Ti6Bi2P (titanium bismuth phosphide), (10-10) slab, ~12 Å thick, indexed on the ordered crystal's axes, outermost Ti replaced by Ta by v2-sregTM => DOS within ~0.2 eV of EF 0.787 states/eV per atom
La3BiS2 (lanthanum bismuth sulfide) (P-3m1), (11-20)-oriented surface, 4.3 Å thick film by r2SCAN+SOC (remark: doubtful) => DOS within ~0.2 eV of EF 0.739 states/eV per atom
W4C3 (tungsten carbide) (R-3m), (11-20)-oriented surface, 7.5 Å thick film by DFT-HSE06 => DOS within ~0.2 eV of EF 0.325 states/eV per atom
BaAuZn2Si (barium gold zinc silicide) (I4mm) by DFT-r2SCAN => DOS within ~0.2 eV of EF 0.355 states/eV per atom
Nb5Pd4As4 (niobium palladium arsenide) (I4/m), (110)-oriented surface, 22.2 Å thick film by DFT-HSE06 => DOS within ~0.2 eV of EF 0.335 states/eV per atom
NaAlSi (sodium aluminum silicide) (P4/nmm), (100)-oriented surface, 10.3 Å thick film by DFT-PBEsol => DOS within ~0.2 eV of EF 0.184 states/eV per atom
intermetallic La5ScZn4, (110) slab, thickness ~8 Å, Cu replacing the outermost Zn atoms by DFT-PBEsol => DOS within ~0.2 eV of EF 1.280 states/eV per atom
Pt2B (platinum boride) (Pnnm), (010)-oriented surface, 5.6 Å thick film by DFT-PBEsol (remark: doubtful) => DOS within ~0.2 eV of EF 0.512 states/eV per atom